Simulation summary

Task: estimate the mTASK result for the (001) facet of MgS2 [Pa-3] (t_film = 9.1 Å).
Answer: VBM depth below vacuum 5.77 eV

Q: What does HSE06 give for the (110) facet of CoNi2B [Cmcm] (t_film = 10.3 Å)?
A: The computed band gap E_g is 0.00 eV.